Computed values

crystal	symmetry	case	theory	remark	result
Sr2LaCu4O8	Cmmm	-	r2SCAN	-	largest atomic moment 0.48 μB; magnetisation 0.00 T; size of the spin polarisation at Fermi level 0.00 %; lead of parallel spins over the best other order -38 meV per magnetic atom
InCrTeO6	P321	temperature: 300	HSE06	without scattering by spins	lattice thermal conductivity in its best direction at 300 K by the Boltzmann equation in HSE06 13.65 W/(m K); mean lattice thermal conductivity with one isotope of each element at 300 K by the Boltzmann equation in HSE06 13.73 W/(m K); lattice thermal conductivity along a at 300 K by the Boltzmann equation in HSE06 13.65 W/(m K); lattice thermal conductivity along b at 300 K by the Boltzmann equation in HSE06 13.65 W/(m K); lattice thermal conductivity along c at 300 K by the Boltzmann equation in HSE06 13.40 W/(m K)
MoRu2	C2/m	-	r2SCAN, from the Fermi surface	-	mean plasma frequency 5.55 eV
AgCu₂AsTe₄	I4̄2m	-	HSE06	-	calculated band gap 0.00 eV